DFT results

| crystal | space group | system | theory | remark | ²⁹Si Fermi contact term [MHz] | axial component b of the ²⁹Si hyperfine tensor (A∥ = a + 2b) [MHz] |
|---|---|---|---|---|---|---|
| Si2N2O | Cmc21 | N–N complex (N_O–N_O), charge +1, spin 1/2, about Cs symmetry, nucleus: Si with 4 N at 1.69 to 1.84 Å, 1.84 Å from the atom with the most spin, mean of 2 alike | PBEsol on HSE06 geometries | the isotropic part lacks core polarization | 12.6 | 0.52 |
| 3C-SiC | F-43m | Co on Si's site, 3C polytype, charge -1, spin 2, about D2d symmetry, nucleus: Si with 4 C at 1.85 to 1.89 Å, 3.08 Å from the atom with the most spin, mean of 8 alike | HSE06 | the isotropic part lacks core polarization | -1.01 | -0.43 |
| low quartz (SiO2) | - | Al–Zr complex (Al_Si–Zr_Si), charge 0, spin 1/2, about C1 symmetry, nucleus: Si with 4 O at 1.60 to 1.62 Å, 3.46 Å from the atom with the most spin | HSE06 | HSE06, which gave the structure, may spread the hole too far; the isotropic part lacks core polarization | 11.7 | -0.76 |
| diamond cubic Si | Fd-3m | C–Te complex (C_Si–Te_Si), charge +1, spin 1/2, about C3v symmetry, nucleus: Si with 4 Si at 2.35 to 2.36 Å, 8.29 Å from the atom with the most spin, mean of 3 alike | DD-PBE0 on HSE06 geometries | sensitive to the k-mesh; the isotropic part lacks core polarization | -5.23 | -0.37 |
| monoclinic ZrO2 | P21/c | Si on Zr's site next to interstitial O, charge -1, spin 1/2, about C1 symmetry, nucleus: Si with 4 O at 1.63 to 1.65 Å, part of the defect, 1.63 Å from the atom with the most spin | DD-PBE0 on HSE06 geometries | this charge is never the stable one; the isotropic part lacks core polarization | 7.51 | -2.25 |
| β-Si3N4 | - | vanadium substituting for Si, charge -2, spin 3/2, about Cs symmetry, nucleus: Si with 4 N at 1.64 to 1.75 Å, 3.14 Å from the atom with the most spin | HSE06 | the isotropic part lacks core polarization | -6.55 | 0.48 |
| HfSiO4 | I41/amd | F on O's site next to Si on Hf's site, charge +2, spin 1/2, about C1 symmetry, nucleus: Si with 4 O at 1.57 to 1.67 Å, 1.67 Å from the atom with the most spin | HSE06 | the isotropic part lacks core polarization | 28.4 | -0.74 |
| zinc blende Si0.5Ge0.5 | - | Tc substituting for Si, an ordered alloy, charge 0, spin 1/2, about D2d symmetry, nucleus: Si with 4 Ge at 2.40 Å, 7.84 Å from the atom with the most spin, mean of 4 alike | r2SCAN on HSE06 geometries | the isotropic part lacks core polarization | -1.51 | -0.25 |